DFT results

Within detailed balance with unit sticking on optB88-vdW//rev-vdW-DF2, H₂O adsorbed on the Co/Si-terminated CoSi₂(110) surface (remark: the same calculation in rev-vdW-DF2 missed its lab check on binding energies) is found to have a log10 k_des (s⁻¹) at 200 °C of 9.9, a log10 k_des (s⁻¹) at 300 °C of 10.6 and a log10 k_des (s⁻¹) at 400 °C of 11.1.
One impact of a neutral 6.8 eV Xe atom on bare Pt(111) (incident at 45° from the normal, on a line that passes 1.61 Å from Pt at the top and 1.20 Å from Pt at the top, slab at 0 K, at the moment of the greatest force on the projectile) was studied in RPBE on r²SCAN geometries (remark: not checked against measurements; one trajectory, not a mean), where its potential energy relative to the slab at rest and the projectile at infinity equals 2.38 eV.
Within HSE06 on r²SCAN geometries, substitutional Si on the N site at the (0001) extrinsic stacking fault in GaN in P6₃mc (charge -1) (remark: not checked against measurements) is found to have a dopant segregation energy at the site closest to the fault plane, taken from the side of the polar fault with the lower dopant energy, negative values meaning segregation is favored of -0.054 eV and a minimum segregation energy over sites near the planar fault, for the side of the polar fault on which the defect has the lower energy, negative if bound to the fault of -0.082 eV.
Within r²SCAN+rVV10, the reaction Mo(CO)6 → Mo(CO)5* + CO at a full inhibitor layer of 2,2,6,6-tetramethyl-3,5-heptanedione (enol) (bound by Hthd + OH* → C11H19O2* + H2O; 1.4 per nm²) on amorphous SiO₂ film surface with an areal OH density of 4.1/nm² (1.45 nm² cell) (remark: an unconfirmed saddle; one patch of a glass that a learned potential made; the reference layer relaxed to a lower form; the slab has a lower form) is found to have a dTS(Mo–O), reacting atoms of 2.96 Å and a dTS(Mo–C), reacting atoms of 3.25 Å.
A Fe dopant on a Si site (Fe_Si) in sinoite (Si₂N₂O) (in its lowest form at each charge) was studied in r2SCAN (remark: not checked against measurements), where its (0/−1) acceptor level above the valence band equals 1.05 eV, its pressure dependence of the (0/-1) level above EV, d(ET − EV)/dP equals 43 meV/GPa and its pressure coefficient of the (0/-1) transition level relative to the conduction band, as depth below the CBM equals 23 meV/GPa.
Within rev-vdW-DF2 + harmonic transition-state theory, H out-diffusion at the Ni/Si-terminated NiSi(111) surface (axes b < a < c, 1.3 H atoms/nm², from its most stable site up to 2.15 Å deep to that on the surface, no tunneling) (remark: not checked against measurements; a lower route may have been missed; almost no barrier, so only a formal rate) is found to have a log10 k (k in s⁻¹) at 200 °C of 13.0, a log10 k (k in s⁻¹) at 300 °C of 13.1 and a log10 k (k in s⁻¹) at 400 °C of 13.1.
Within r²SCAN + Boltzmann transport with a constant mean free path, Ir₅Sn₇ in I4mm (r2SCAN structure) (remark: not checked against measurements) is found to have a transverse orbital magnetoresistance Δρ/ρ at Bλ = 100 T nm (averaged over three axes) of 1.3 %, a transverse orbital magnetoresistance Δρ/ρ at Bλ = 1000 T nm (averaged over three axes) of 27 %, an orbital Δρ∥/ρ0 averaged over three axes at Bℓ = 100 T·nm of 0.68 % and an orbital Δρ∥/ρ0 averaged over three axes at Bℓ = 1000 T·nm of 14 %.
Within LAK, NaZnSb in P4/nmm (r2SCAN structure) (remark: its Fermi surface is small, so slight doping could change this greatly; it has a gap, or nearly one, in some functional, so may be no metal) is found to have an average Fermi velocity of 4.36 ×10⁵ m/s.
vacant O site in low-density amorphous InGaZnO₄ (mass density 5.24 g/cm³) (168-atom sample no. 1) was studied in HSE06 + transition-state theory with r²SCAN prefactors (remark: a learned potential made the glass; not checked against measurements; corrected for the glass's own relaxation), where its base-10 logarithm of the defect diffusivity in cm²/s at 100 °C, Fermi energy at the conduction band edge, with trapping at charge 0 equals -23.7, its base-10 logarithm of the defect diffusivity in cm²/s at 200 °C, Fermi energy at the conduction band edge, with trapping at charge 0 equals -18.6, its base-10 logarithm of the defect diffusivity in cm²/s at 300 °C, Fermi energy at the conduction band edge, with trapping at charge 0 equals -15.4 and its base-10 logarithm of the defect diffusivity in cm²/s at 400 °C, Fermi energy at the conduction band edge, with trapping at charge 0 equals -13.1.
Within LAK + Boltzmann transport with a constant mean free path, YRuGa₃ in Pm-3m (r2SCAN structure) (remark: the same calculation in r2SCAN missed its lab check; the mean Hall coefficient's sign depends on the scattering that is assumed) is found to have an ordinary Hall coefficient for ωcτ ≪ 1 at 295 K (RH < 0 for electrons) of 0.758 ×10⁻¹⁰ m³/C.
the gas-phase dissociation AlMe2(NMe2)⁺ → AlMe(NMe2)⁺ + CH3 was studied in ωB97M-V//ωB97X-D3(BJ) (remark: not checked against measurements), where its D(0 K) equals 2.10 eV.
Within r²SCAN+rVV10, a metal-ferroelectric-metal stack of (001)-oriented P4mm PbTiO₃ and Pt(001) electrodes at zero bias (17 cation planes thick, ending in TiO2, fcc Pt strained to fit the film, abrupt single-domain model, with Hf in place of all the outermost cations at its top interface, polarized away from the top interface, at the interface that the polarization points toward) (remark: not checked against measurements) is found to have an interfacial separation (outermost film cations to first electrode plane) of 2.06 Å, an intralayer buckling of the electrode's 1st layer of 0.00 Å, a net Bader charge on the half of the electrode adjacent to the interface of -2.15 e/nm², an average net Bader charge of the outermost O in the film of -1.19 e and a largest outward offset of the film's O from its terminal cation layer of -0.43 Å.
Within ωB97M-V//ωB97X-D3(BJ), the gas-phase dissociation HfCl3(StBu)⁻ → HfCl2(StBu) + Cl⁻ (remark: not checked against measurements) is found to have a D(0 K) of 2.83 eV.
a shorted capacitor of polar (Pca21) Hf0.5Zr0.5O2 (001) between Al(110) electrodes (8 cation planes thick, ordered alloy, fcc Al strained to fit the film, abrupt single-domain model, polarization counted from cubic fluorite) was studied in r²SCAN+rVV10 (remark: not checked against measurements; the electrode is strained by up to 6.9%; an electrode reconstructed), where its Ez in the film (+z along the out-of-plane polarization) equals 1.7 MV/cm.
HF-induced Si–O scission of Si(NHSiH₃)₂(OH)-OSiH₃ (SiON cluster model) in water (3 further explicit waters, etchant at 1 mol/L, associative path) was studied in ωB97M-V/SMD//B3LYP-D4 (remark: this method missed its lab check), where its free energy of the pre-reaction complex with respect to the isolated reactants at 25 °C equals 37.4 kJ mol⁻¹, its Gibbs free energy of the first transition state (Si-F bond formation and 2 H transfers) relative to the separated reactants at 25 °C equals 52.7 kJ mol⁻¹, its ΔG of the first intermediate (adduct) vs. separated reactants at 25 °C equals 44.1 kJ mol⁻¹, its ΔG(IM2) relative to isolated reactants (adduct, T = 25 °C) equals 39.1 kJ mol⁻¹, its ΔG(TS3, Si–O cleavage) vs. separated reactants at 25 °C equals 41.0 kJ mol⁻¹ and its product-complex free energy at 25 °C, referenced to the free reactants equals 15.1 kJ mol⁻¹.
An O atom (bonded to 4 In; 3.19 Å from the defect) at an O vacancy holding two H (charge +2; as one H on metal and a hydroxyl; the missing O was bonded to 2 In, 1 Ga and 1 Zn; nearest metals In at 2.1 Å, Zn at 2.2 Å, In at 2.2 Å, Ga at 2.4 Å and Ga at 3.7 Å) in amorphous phase of In-Ga-Zn-O with 10:1:1 cation stoichiometry was studied in r2SCAN (remark: not checked against measurements; a learned potential made the glass; without the cell's charged background, about 0.2 eV higher per unit of positive charge; with the core hole its sign may differ), where its initial-state O 1s core-level shift (CLS) from the mean O binding energy in the defect-free film equals 0.42 eV and its O 1s BE shift (initial state only, same atom, defective minus pristine) equals -0.02 eV.
Li in an interstitial position next to an Al dopant on a Hf site (Liᵢ–Al_Hf) in monoclinic HfO₂ (in its lowest form at each charge) was studied in HSE06 (remark: the supercell may bias an open shell's anisotropy; not checked against measurements), where its dΔE_f/dε for (001) in-plane biaxial strain (positive in tension), q = +1, εF = 0 at the VBM equals 120 meV/% and its strain coefficient of the formation energy for uniaxial stress along [100], tension positive, charge state q = +1, EF = VBM equals 56 meV/%.
Within r²SCAN+rVV10, As(OEt)3 adsorbed on bare Cu(111) (coverage 0.67 per nm², reacted: split into C4H10AsO2 (on Cu) and C2H5O (on Cu), 1 As-O bond opened) (remark: this method missed its lab check; other products may be lower) is found to have a reactive adsorption energy relative to the gas-phase molecule (negative = exothermic) of -1.80 eV.
Within r²SCAN+rVV10, the removal of one surface atom as GaF(g) on initially bare GaAs(110), after adsorbing 8.9 HF per nm² (1.35 nm² cell) (remark: not checked against measurements; an upper bound) is found to have a removal energy at the easiest site found, with any ligands taken from the surface of 3.30 eV.
Within LAK on r²SCAN geometries, Sb-substituted SnO₂ (P42/mnm, Sn-site dopant fraction x = 4.17%, N_Sb = 1.1×10²¹ cm⁻³) (periodic array of neutral dopants, at the undoped r2SCAN lattice, no spin-orbit coupling) (remark: not checked against measurements) is found to have an electron–dopant coupling strength (RMS matrix element × cell volume, Δk = 0.65 Å⁻¹, 1.50 eV from the CB edge) of 97 eV Å³.
Within ωB97M-V//ωB97X-D3(BJ), the gas-phase ion-pair formation e⁻ + CH2=C=CH2 → CH2C≡CH⁺ + H⁻ + e⁻ (parent molecule: allene) (remark: not checked against measurements) is found to have a thermodynamic threshold (T = 0 K) of 11.72 eV.
the aqueous cleavage of the Si-Ge bond of SiH2(GeH3)-GeH3 (a cluster model of SiGe) by HF2⁻ (3 further explicit waters, etchant at 1 mol/L, associative path) was studied in r²SCAN-D4/SMD//B3LYP-D4 (remark: this method missed its lab check; the change with temperature is unreliable; rough, as its top isn't a saddle; ωB97M-V's barriers for Ge and SiGe are far above those from measured etch rates), where its base-10 logarithm of the per-bond Eyring rate in s⁻¹ at 80 °C and an etchant concentration of 1 mol L⁻¹ equals -0.1.
A Ga atom (neighbours O at 1.83, 1.88, 1.95 and 2.07 Å; nearest metal Ga at 2.99 Å; 1.67 Å from the defect) at an O vacancy (charge +1; the missing O was bonded to 3 Ga; nearest metals Ga at 1.7 Å, Ga at 1.7 Å, Zn at 3.1 Å, Ga at 3.3 Å and Zn at 3.3 Å) in amorphous In-Ga-Zn oxide (In:Ga:Zn = 1:3:2) was studied in HSE06 on r²SCAN geometries (remark: not checked against measurements; a learned potential made the glass; this method's Ga and In couplings were 30 to 70% too small in two measured radicals; the isotropic part lacks core polarization; this form is never the stable one in HSE06), where its isotropic hyperfine parameter for ⁶⁹Ga equals 298 MHz, its principal value of A(⁶⁹Ga) with the smallest magnitude equals 271 MHz, its intermediate-magnitude principal value of the ⁶⁹Ga hyperfine tensor equals 273 MHz and its largest-magnitude principal value of the ⁶⁹Ga hyperfine tensor equals 349 MHz.
an O vacancy near the interface of Al2O3 on Si(001) (0.2 Å into the amorphous Al2O3 from interface 1, the upper (001) face of Si against Al2O3, total charge +1, reaction: H in the O vacancy → the vacancy + H on a nearby anion) was studied in HSE06 (remark: one path at one site in one model; not checked against measurements), where its energy of the final state relative to the initial state equals -0.01 eV.
the gas-phase reaction AlCl2Br → AlClBr + Cl was studied in ωB97M-V//PBE0-D3(BJ) (remark: not checked against measurements), where its bond strength as the dissociation enthalpy at T = 298 K equals 484.2 kJ mol⁻¹, its Gibbs energy change on reaction at 298 K and 1 bar equals 443 kJ mol⁻¹, its Gibbs energy change on reaction at 500 K and 1 bar equals 415 kJ mol⁻¹ and its Gibbs energy change on reaction at 700 K and 1 bar equals 386 kJ mol⁻¹.
Within a collision-limit estimate on r²SCAN-D4//PBE0-D3(BJ) with Lindemann falloff, the gas-phase reaction Ru(Me-amd)2(CO)2 → Ru(Me-amd)2(CO) + CO (Me-amd: N,N'-dimethylacetamidinate) (remark: not checked against measurements) is found to have a log10 of the upper-bound first-order rate constant (s⁻¹) at 300 °C under 100 Pa of N₂ of 0.6.
Within transition-state theory with Eckart tunneling on ωB97M-V//ωB97X-D3(BJ), the gas-phase ligand-exchange reaction ScCl₃ + SiH₂Cl₂ → ScHCl₂ + SiHCl₃ (remark: not checked against measurements; in ωB97M-V at 300 °C it's limited by the products' separation, so only an upper bound) is found to have a log10 of the ratio of reaction rate to collision rate at 100 °C in the high-pressure limit of -16.4, a log10 of the ratio of reaction rate to collision rate at 200 °C in the high-pressure limit of -12.8, a log10 of the ratio of reaction rate to collision rate at 300 °C in the high-pressure limit of -10.5 and a log10 of the ratio of reaction rate to collision rate at 400 °C in the high-pressure limit of -9.4.
Within LAK on r²SCAN geometries, an O atom (neighbours Ga at 1.86 Å (which has 3 O), Zn at 1.92 Å (4 O), Zn at 2.01 Å (5 O), Zn at 2.07 Å (4 O); 2.94 Å from the defect) at an O vacancy (charge +1; the missing O was bonded to 1 Ga and 2 Zn; nearest metals Ga at 1.9 Å, Zn at 2.2 Å, Zn at 2.3 Å, Zn at 3.3 Å and Zn at 3.4 Å) in amorphous Ga-Zn oxide (Ga:Zn = 1:2) (remark: a learned potential made the glass; this form is never the stable one in HSE06) is found to have a local s spin magnetization inside the PAW sphere of 0.006 electrons and a l = 1 projected spin population in the atom's PAW augmentation sphere of 0.046 electrons.
The reaction N-H* + TiI4 → N-TiI3* + HI on a-Si₃N₄ with 4.3 NH₂/nm² and 4.3 NH/nm² (1.16 nm² cell, gas at 10 Pa) was studied in transition-state theory on r²SCAN+rVV10 (remark: not checked against measurements; its edge-sharing tetrahedra may be unusually reactive; one patch of a glass that a learned potential made; other bonds change too; the adsorbed by-product has given its proton to another atom; the slab has a lower form), where its Arrhenius activation energy of the gaseous product's desorption step, 250 °C equals 0.85 eV, its log10(A_des / s⁻¹) for the gaseous product at 250 °C equals 15.8 and its log10[k_des(product) (s⁻¹)] at 250 °C equals 7.6.
the gas-phase dissociative ionization e⁻ + BH(NH2) → B(NH2)⁺ + H + 2 e⁻ was studied in ωB97M-V//ωB97X-D3(BJ) (remark: not checked against measurements), where its thermodynamic threshold (T = 0 K) equals 11.89 eV.
Si-C bond breaking by HF in the water-solvated Si(OH)F₂-CH₃ cluster model of a low-permittivity organosilicate (3 further explicit waters, etchant at 1 mol/L, an alternative to the lowest path found, associative path) was studied in ωB97M-V/SMD//B3LYP-D4 (remark: this method missed its lab check), where its activation free energy at 25 °C (largest rise from the reactants or any earlier minimum) equals 147.8 kJ mol⁻¹.
LiCaSn in P-6m2 (r2SCAN structure) was studied in r²SCAN + spin-orbit coupling, where its G/A (ballistic) across (0001) equals 0.163 ×10¹⁵ S/m², its G/A (ballistic) across (10-10) equals 0.215 ×10¹⁵ S/m², its G/A (ballistic) across (11-20) equals 0.222 ×10¹⁵ S/m² and its G/A (ballistic) across (10-11) equals 0.214 ×10¹⁵ S/m².